La₃BiS₂ in P3̄m1, No. 164 by LDA (VWN) -> calculated band gap 0.00 eV
Sc5AsSe4 in Immm by N12 -> DOS near E_F (about ±0.4 eV) 0.597 states/eV per atom
U₂Co₂In in P4/mbm, No. 127, Zn replacing In (Zn_In), 16.7% Zn-doped by PBEsol+SOC -> DOS near E_F (about ±0.4 eV) 1.898 states/eV per atom
Mg₂CdZnO₄ in Pm, No. 6, neutral vacant O site (Va_O) (site 1 of 8), cell size N_atoms = 64 by DFT (PBEsol) -> calculated widest DOS gap near the Fermi level E_F 1.384 eV, calculated electronic gap between occupied and empty levels 1.384 eV
TiRuNiAl in F4̄3m, No. 216, Cu replacing Ni (Cu_Ni), 1 in every 8 substituted by rev-vdW-DF2 (remark: doubtful: it includes the strain energy of another functional's geometry) -> energy of substitution 0.83 eV
SnSi₅C₄Ge₂ in Pm, No. 6 by mBEEF -> DOS near E_F (about ±0.4 eV) 0.149 states/eV per atom
YAuSi, thin film exposing the (001) face, approximately 12 Å thick, indexed in the ordered unit cell, with Gd on the outermost Y sites by DFT (PBEsol) -> net magnetization 0.80 μB/atom
LiYbO2, (001) film, about 7 Å thick by DFT (PBEsol) -> unit-cell edge length a 4.358 Å, average nearest-neighbor distance 2.182 Å
IrRh₈ in I4/mmm, No. 139 by HSE06 hybrid DFT -> DOS near E_F (about ±0.4 eV) 0.924 states/eV per atom
chalcopyrite CuAlS2 in I-42d, Fe substituting for Al, 1 in 8 by HSE06 hybrid DFT -> calculated electronic gap between occupied and empty levels 1.549 eV, net spin magnetization integrated over the cell 5 Bohr magnetons, largest atomic spin magnetic moment 3.825 Bohr magnetons
Zr5GaIn2 in I4/mcm by PET-OMat-S (machine-learned potential) -> bulk elastic modulus 100 GPa
Zr₃RhCo₂Ga₃, thin film exposing the (101̄0) face, approximately 12 Å thick, indexed in the ordered unit cell, with Mn on the outermost Co sites by DFT (PBEsol) (remark: doubtful) -> largest atomic spin magnetic moment 0.277 Bohr magnetons